First-principles data

Q: What does r2SCAN give for Mn2Co2Ir2AlSi (space group P-4m2)?
A: The minimum iridium–silicon bond distance d_min is 2.50 Å, the minimum manganese–iridium bond distance d_min is 2.50 Å, the minimum manganese–cobalt bond distance d_min is 2.52 Å and the minimum cobalt–aluminum bond distance d_min is 2.55 Å.

Q: What does r2SCAN give for NbCrMn (space group Imma)?
A: The Cr–Cr nearest-neighbor distance is 2.42 Å, the minimum chromium–manganese bond distance d_min is 2.45 Å and the minimum niobium–chromium bond distance d_min is 2.85 Å.

Q: What does r2SCAN give for Cs2NaRuOF5 (space group I4mm)?
A: The minimum ruthenium–oxygen bond distance d_min is 1.77 Å, the minimum ruthenium–fluorine bond distance d_min is 2.02 Å, the minimum sodium–fluorine bond distance d_min is 2.36 Å and the minimum cesium–fluorine bond distance d_min is 3.09 Å.

Q: What does r2SCAN give for TiPt12Sn3 (space group P4/mmm)?
A: The Pt–Pt nearest-neighbor distance is 2.74 Å, the minimum titanium–platinum bond distance d_min is 2.74 Å and the minimum platinum–tin bond distance d_min is 2.82 Å.

Task: estimate the r2SCAN result for Pr2MoTe4O14 (space group P-1).
Answer: minimum molybdenum–oxygen bond distance d_min 1.74 Å, minimum tellurium–oxygen bond distance d_min 1.83 Å and minimum praseodymium–oxygen bond distance d_min 2.31 Å

Task: estimate the r2SCAN result for Pb8Y6OF32 (space group R-3).
Answer: minimum yttrium–fluorine bond distance d_min 2.20 Å, minimum lead–fluorine bond distance d_min 2.48 Å and minimum lead–oxygen bond distance d_min 2.66 Å

Q: What does r2SCAN give for B-type lutetia?
A: The minimum lutetium–oxygen bond distance d_min is 2.14 Å.

Task: estimate the r²SCAN+rVV10 result for Na3Ce2PuTe6 (space group C2/m).
Answer: minimum plutonium–tellurium bond distance d_min 3.15 Å, minimum cerium–tellurium bond distance d_min 3.19 Å and minimum sodium–tellurium bond distance d_min 3.23 Å

Q: What does r2SCAN give for Mg6In2N (space group Fm-3m)?
A: The minimum magnesium–nitrogen bond distance d_min is 2.15 Å and the minimum magnesium–indium bond distance d_min is 3.12 Å.

Task: estimate the r²SCAN+rVV10 result for Y5Se6 (space group C2/m).
Answer: minimum yttrium–selenium bond distance d_min 2.84 Å

Task: estimate the r²SCAN+rVV10 result for In4SnTe5 (space group I4/mmm).
Answer: minimum indium–tellurium bond distance d_min 3.08 Å and minimum tin–tellurium bond distance d_min 3.11 Å

Q: What does r2SCAN give for Zr6AuBi2 (space group P-62m)?
A: The minimum zirconium–gold bond distance d_min is 2.75 Å and the minimum zirconium–bismuth bond distance d_min is 3.03 Å.

Q: What does r2SCAN give for Sr3Ag2Si4 (space group C2/m)?
A: The Si–Si nearest-neighbor distance is 2.31 Å, the minimum silver–silicon bond distance d_min is 2.49 Å and the minimum strontium–silicon bond distance d_min is 3.32 Å.

Q: What does r2SCAN give for CeNiSb2 (space group P21/m)?
A: The minimum nickel–antimony bond distance d_min is 2.52 Å, the minimum cerium–nickel bond distance d_min is 3.03 Å and the Sb–Sb nearest-neighbor distance is 3.11 Å.

Task: estimate the r2SCAN result for RuRh2Ge4 (space group C2/m).
Answer: minimum rhodium–germanium bond distance d_min 2.37 Å and minimum ruthenium–germanium bond distance d_min 2.46 Å

Task: estimate the r2SCAN result for Ca3Al (space group Cmcm).
Answer: minimum calcium–aluminum bond distance d_min 3.18 Å

Task: estimate the r2SCAN result for CsGdTe3O8 (space group R-3).
Answer: minimum tellurium–oxygen bond distance d_min 1.85 Å, minimum gadolinium–oxygen bond distance d_min 2.30 Å and minimum cesium–oxygen bond distance d_min 3.10 Å

Q: What does r2SCAN give for La3Ga2Ge3 (space group I4cm)?
A: The minimum gallium–germanium bond distance d_min is 2.63 Å and the minimum lanthanum–germanium bond distance d_min is 2.88 Å.

Q: What does r2SCAN give for La8ZnGa2 (space group C2/m)?
A: The minimum lanthanum–zinc bond distance d_min is 3.12 Å and the minimum lanthanum–gallium bond distance d_min is 3.14 Å.

Task: estimate the r2SCAN result for Zr3PdPt2Zn2In (space group Amm2).
Answer: minimum palladium–zinc bond distance d_min 2.58 Å, minimum palladium–indium bond distance d_min 2.68 Å, minimum platinum–zinc bond distance d_min 2.69 Å, minimum zirconium–palladium bond distance d_min 2.75 Å and minimum zirconium–platinum bond distance d_min 2.75 Å

Q: What does r2SCAN give for Ca2CoPtN (space group P4/mmm)?
A: The minimum cobalt–nitrogen bond distance d_min is 1.76 Å, the minimum calcium–nitrogen bond distance d_min is 2.49 Å and the minimum calcium–platinum bond distance d_min is 3.05 Å.

Q: What does r2SCAN give for Sr2LaPt4Sn3 (space group P-4m2)?
A: The minimum platinum–tin bond distance d_min is 2.62 Å, the minimum lanthanum–platinum bond distance d_min is 2.86 Å and the minimum strontium–platinum bond distance d_min is 3.40 Å.

Q: What does r2SCAN give for PrBiO2Cl2 (space group P4mm)?
A: The minimum bismuth–oxygen bond distance d_min is 2.30 Å, the minimum praseodymium–oxygen bond distance d_min is 2.40 Å and the minimum praseodymium–chlorine bond distance d_min is 3.05 Å.

Q: What does r2SCAN give for BaCu3Si (space group P4/nmm)?
A: The minimum copper–silicon bond distance d_min is 2.40 Å and the minimum barium–copper bond distance d_min is 3.26 Å.

Task: estimate the r2SCAN result for Ca3MgAl (space group Pm-3m).
Answer: minimum calcium–aluminum bond distance d_min 3.28 Å, minimum calcium–magnesium bond distance d_min 3.46 Å and Ca–Ca nearest-neighbor distance 3.57 Å

Q: What does r2SCAN give for BWO (space group P42/mnm)?
A: The minimum tungsten–oxygen bond distance d_min is 1.92 Å and the minimum bismuth–oxygen bond distance d_min is 2.29 Å.

Q: What does r2SCAN give for WSI (space group F-43m)?
A: The minimum tungsten–sulfur bond distance d_min is 2.37 Å and the minimum tungsten–iodine bond distance d_min is 2.96 Å.

Task: estimate the r²SCAN+rVV10 result for Tl3PbPu2Te6 (space group C2/m).
Answer: minimum plutonium–tellurium bond distance d_min 3.10 Å, minimum lead–tellurium bond distance d_min 3.23 Å and minimum thallium–tellurium bond distance d_min 3.36 Å

Task: estimate the r2SCAN result for SrUS3 (space group Pnma).
Answer: minimum uranium–sulfur bond distance d_min 2.70 Å and minimum strontium–sulfur bond distance d_min 2.93 Å

Q: What does r²SCAN+rVV10 give for Cs3PrHo2S6 (space group C2/m)?
A: The minimum holmium–sulfur bond distance d_min is 2.76 Å, the minimum praseodymium–sulfur bond distance d_min is 2.87 Å and the minimum cesium–sulfur bond distance d_min is 3.41 Å.

Task: estimate the r2SCAN result for Ca3RhSn3 (space group C2/m).
Answer: minimum rhodium–tin bond distance d_min 2.64 Å, Sn–Sn nearest-neighbor distance 2.89 Å, minimum calcium–tin bond distance d_min 3.20 Å and minimum calcium–rhodium bond distance d_min 3.22 Å

Q: What does r²SCAN+rVV10 give for SbAs2P (space group R3m)?
A: The As–As nearest-neighbor distance is 2.55 Å and the minimum antimony–phosphorus bond distance d_min is 2.60 Å.